{"formula": "dried non-crystalline SiO2 featuring exposed, strained Si sites and free OH groups at an areal density of 1.4 nm⁻²", "case": "reaction Ge2H6 → GeH3* + GeH3* (opening one of the surface's Si-O bonds), 1.45 nm² cell, gas at 10 Pa", "xc": "transition-state theory on HSE06-D3(BJ)//r2SCAN+rVV10", "remark": "r2SCAN+rVV10 missed its lab check on sticking probabilities; one patch of a glass that a learned potential made; the product can fall back, so it assumes a further step that takes 1 s; the slab has a lower form; with estimated vibrations", "log10 of the net turnover frequency in s⁻¹ at 150 °C, neglecting competing reactions": -10.2, "log10 of the net turnover frequency in s⁻¹ at 250 °C, neglecting competing reactions": -8.5, "log10 of the net turnover frequency in s⁻¹ at 350 °C, neglecting competing reactions": -8.5, "log10 of the net turnover frequency in s⁻¹ at 450 °C, neglecting competing reactions": -9.0}
{"formula": "bare (110) face of tungsten", "case": "reaction Hf(NMe2)4 → C8H23HfN4* + H* (by C-H scission; Hf(NMe2)4 = tetrakis(dimethylamido)hafnium) at a full inhibitor layer of pyrrole (bound by pyrrole → C4H4N* + ½ H2; 4.7 per nm²), less one molecule per cell,, 1.48 nm² cell, gas at 10 Pa", "xc": "transition-state theory on optB88-vdW//r2SCAN+rVV10", "remark": "not checked against measurements; assumes that the H is carried off; with estimated vibrations", "log10 of the net turnover frequency in s⁻¹ at 150 °C, neglecting competing reactions": -0.2, "log10 of the net turnover frequency in s⁻¹ at 250 °C, neglecting competing reactions": -1.4, "log10 of the net turnover frequency in s⁻¹ at 350 °C, neglecting competing reactions": -2.2}
{"formula": "non-crystalline HfO2 with 6.7 surface OH groups per square nanometer", "case": "reaction HfCl4 → HfCl3* + Cl* at a full inhibitor layer of methanesulfonic acid (bound by MeSO3H + OH* → CH3SO3* + H2O; 4.2 per nm²), less one molecule per cell,, 1.19 nm² cell, gas at 10 Pa", "xc": "transition-state theory on rev-vdW-DF2//r2SCAN+rVV10", "remark": "not checked against measurements; one patch of a glass that a learned potential made; other bonds change too; the product can fall back, so it assumes a further step that takes 1 s; the reference layer relaxed to a lower form; with estimated vibrations", "log10 of the net turnover frequency in s⁻¹ at 150 °C, neglecting competing reactions": -11.5, "log10 of the net turnover frequency in s⁻¹ at 250 °C, neglecting competing reactions": -11.9, "log10 of the net turnover frequency in s⁻¹ at 350 °C, neglecting competing reactions": -12.1}
{"formula": "amorphous Si3N4 bearing 4.3 fluorine atoms and 4.3 NH groups per square nanometer", "case": "reaction F* + BuSH → SBu* + HF (BuSH = butanethiol), 1.16 nm² cell, gas at 10 Pa", "xc": "transition-state theory on r2SCAN+rVV10", "remark": "this method missed its lab check on sticking probabilities; its edge-sharing tetrahedra may be unusually reactive; one patch of a glass that a learned potential made; the slab has a lower form", "log10 of the net turnover frequency in s⁻¹ at 150 °C, neglecting competing reactions": -15.1, "log10 of the net turnover frequency in s⁻¹ at 250 °C, neglecting competing reactions": -12.5, "log10 of the net turnover frequency in s⁻¹ at 350 °C, neglecting competing reactions": -10.7, "log10 of the net turnover frequency in s⁻¹ at 450 °C, neglecting competing reactions": -9.4}
{"formula": "non-crystalline Al2O3 with 7.2 surface OH groups per square nanometer", "case": "reaction [C6H5N]H* + AlMe2(OiPr) → [C6H5N]AlMe(OiPr)* + CH4 (AlMe2(OiPr) = isopropoxodimethylaluminium) at a full inhibitor layer of aniline (bound by aniline + OH* → C6H6N* + H2O; 4.5 per nm²), less one molecule per cell,, 1.11 nm² cell, gas at 10 Pa", "xc": "transition-state theory on rev-vdW-DF2//r2SCAN+rVV10", "remark": "not checked against measurements; one patch of a glass that a learned potential made; the slab has a lower form; with estimated vibrations", "log10 of the net turnover frequency in s⁻¹ at 150 °C, neglecting competing reactions": -7.8, "log10 of the net turnover frequency in s⁻¹ at 250 °C, neglecting competing reactions": -7.5, "log10 of the net turnover frequency in s⁻¹ at 350 °C, neglecting competing reactions": -7.2}
{"formula": "bare (0001) face of ruthenium", "case": "reaction C2H5S* → C2H5* + S* at a full inhibitor layer of ethanethiol (bound by EtSH → C2H5S* + ½ H2; 6.3 per nm²), 1.57 nm² cell", "xc": "transition-state theory on rev-vdW-DF2//r2SCAN+rVV10", "remark": "r2SCAN+rVV10 missed its lab check on layers' densities and losses; its electronic state is in doubt; the loss may only thin the layer; the product can fall back, so it assumes a further step that takes 1 s; the products may lie far above their lowest places", "log10 of the net turnover frequency in s⁻¹ at 150 °C, neglecting competing reactions": -0.1, "log10 of the net turnover frequency in s⁻¹ at 250 °C, neglecting competing reactions": -0.1, "log10 of the net turnover frequency in s⁻¹ at 350 °C, neglecting competing reactions": -0.1, "log10 of the net turnover frequency in s⁻¹ at 450 °C, neglecting competing reactions": -0.1}
{"formula": "bare (111) face of copper", "case": "reaction HfCl4 → HfCl3* + Cl* at a full inhibitor layer of pivalic acid (bound by tBuCOOH → C5H9O2* + ½ H2; 3.4 per nm²), less one molecule per cell,, 1.48 nm² cell, gas at 10 Pa", "xc": "transition-state theory on rev-vdW-DF2//r2SCAN+rVV10", "remark": "not checked against measurements; the inhibitors move aside, over an unknown barrier; the product can fall back, so it assumes a further step that takes 1 s; with estimated vibrations", "log10 of the net turnover frequency in s⁻¹ at 150 °C, neglecting competing reactions": -0.8, "log10 of the net turnover frequency in s⁻¹ at 250 °C, neglecting competing reactions": -0.5, "log10 of the net turnover frequency in s⁻¹ at 350 °C, neglecting competing reactions": -0.3}
{"formula": "bare TiN(100)", "case": "reaction RuO4 → RuO3* + O* at a full inhibitor layer of pyridine (bound by pyridine → C5H4N* + ½ H2; 4.5 per nm²), 1.78 nm² cell, gas at 10 Pa", "xc": "transition-state theory on rev-vdW-DF2//r2SCAN+rVV10", "remark": "not checked against measurements; from a constrained structure, not a true saddle; its electronic state is in doubt; other bonds change too; the adsorbed precursor is ionized, so this holds only at about one per cell; with estimated vibrations", "log10 of the net turnover frequency in s⁻¹ at 150 °C, neglecting competing reactions": 4.3, "log10 of the net turnover frequency in s⁻¹ at 250 °C, neglecting competing reactions": 4.3, "log10 of the net turnover frequency in s⁻¹ at 350 °C, neglecting competing reactions": 4.2}